Computed values

CdZn₄S₄Te [R3m] by DFT-PBEsol (remark: doubtful: the gap is so narrow that the bands may be crossed or inverted) => computed VBM–CBM gap 0.12 eV
Li₂CdSiSe₄ [I4̄2m] by HSEsol => computed VBM–CBM gap 2.83 eV
In4NSb3 [R3m] by DFT-PBEsol => computed VBM–CBM gap 0.00 eV
Hg₂SeS [P4̄m2] by DFT-PBEsol => computed VBM–CBM gap 0.00 eV
Ba2SSe [R-3m], on the lattice of Pb2SSe by HISS+SOC => computed VBM–CBM gap 2.47 eV
Ba₃Ti₂O₇ [Fmm2] by DFT-PBEsol => computed VBM–CBM gap 2.21 eV
IrAg₂CuAl₄ [P3m1], under uniaxial strain of +1.6% in the [112̄0] direction, other dimensions fixed by DFT-HSE06 => computed VBM–CBM gap 0.00 eV
B₃N₂P [I4̄m2] by GFN1-xTB (tight binding) => computed VBM–CBM gap 3.24 eV